Computed values

Calculations on interstitial Ca diffusion in β-gallium oxide (space group #12) (path: the lowest for long-range travel along one line, charge +2) with r2SCAN meta-GGA (remark: a rival form or path lies close; it may have changed its form; not checked against measurements) yield an activation energy for migration under -2% biaxial strain in the (001) plane of 1.245 eV.